First-principles data

Calculations on FeNaCl₅ (C2/c) with r²SCAN+U+rVV10 yield an electron DOS effective mass of 6.2 m_e, an effective density of states in the conduction band at 300 K of 3.8e+20 cm^-3, an energy separation to the next conduction band of the same spin of 0.00 eV, a hole effective mass mp* of 3.9 m_e, a hole density-of-states effective mass of 6.3 m_e and an effective density of states for holes at T = 300 K of 3.9e+20 cm^-3.

With r²SCAN+U, we obtain for inverse spinel cobalt gallate (Imma) an electron DOS effective mass of 0.28 m_e, an effective density of states in the conduction band at 300 K of 3.7e+18 cm^-3, an energy separation to the next conduction band of the same spin of 1.60 eV, a hole effective mass mp* of 2.1 m_e, a hole density-of-states effective mass of 3.0 m_e and an effective density of states for holes at T = 300 K of 1.3e+20 cm^-3.